First-principles data

r2SCAN+rVV10 gives a 5-atom Au cluster on β-Si3N4(10-10) with 4.5 NH2 and 4.5 NH per nm² (unreacted with the surface) (remark: this method missed its lab check) an energy of the heaped or upright form less the flat-lying form of 0.22 eV.